First-principles data

NaAgGa₂Te₄ (space group I4̄) / AM05 / calculated bandgap energy: 0.75 eV